DFT results

- MnCu (space group P4/mmm, tetragonal): DFT-r2SCAN calculated band gap 0.00 eV
- Al2BiP (space group I-42d, tetragonal), (211) face: r2SCAN+rVV10 surface energy 0.87 J/m2
- Fe3O4 (iron(II,III) oxide) (space group Ama2, orthorhombic): r2SCAN+U formation energy -1.61 eV/atom [expt.: Fe3O4 (magnetite, Fd-3m): formation enthalpy = -1118.4 kJ/mol (298.15 K)]
- C2NF3 (space group Pnma, orthorhombic): DD-r2SCANH calculated band gap 13.32 eV
- YCrO3 (space group Pnma): r2SCAN+U largest altermagnetic splitting 0.11 eV, mean altermagnetic splitting 0.020 eV, lead of the best altermagnetic order over the best other 3.1 meV per magnetic atom
- Sc4InN5 (space group P4/nmm, tetragonal): DFT-r2SCAN formation energy -1.72 eV/atom
- YAuRu2O6 (space group P4/nbm, tetragonal): DFT-r2SCAN magnetic moment 0.00 μB/atom
- Sr2SnC3 (space group Fmmm): r2SCAN+rVV10 (remark: the magnetic order is undecided) magnetic moment 0.03 μB/atom
- LiFeP2O7 (lithium iron(III) pyrophosphate) (space group P-1, triclinic), (01-2) face: DFT-r2SCAN (remark: perhaps lowered by a distortion) surface energy 0.60 J/m2
- FeTiSnO6 (space group Cm, monoclinic): r2SCAN+U+rVV10 magnetic moment 0.00 μB/atom
- Ni2Pd11InTe4 (space group P4/mmm): DFT-PBEsol largest atomic moment 0.58 μB, magnetisation 0.00 T, size of the spin polarisation at Fermi level 0.00 %, lead of parallel spins over the best other order -8 meV per magnetic atom
- Nd4CuMn3P3O4Te (space group P4/nmm): DFT-r2SCAN (remark: 4f moments left out) magnetic moment 0.00 μB/atom
- BaNi2HfO6 (space group C2/m, monoclinic): r2SCAN+U density 7.32 g/cm³, energy above competing phases 54 meV/atom
- Ti3Fe3GaGe2 (space group P-62m), double counting: fixed, bands: pbesol, kelvin: 600: PBEsol+DMFT at 600 K with a fixed double counting, paramagnetic paramagnet's gap by DMFT 0.0 eV, mass enhancement by DMFT 2.50, electronic heat capacity coefficient γ by DMFT, per formula unit 52.5 mJ/(mol K²), paramagnet's largest lasting local moment along one axis by DMFT 0.94 μB, largest instantaneous local moment along one axis by DMFT 1.97 μB
- CaSe (calcium selenide) (space group P6_3/mmc, hexagonal): DFT-r2SCAN volume 31.9 Å³/atom
- InVO3 (space group P2/c, monoclinic): r2SCAN+U magnetic moment 0.00 μB/atom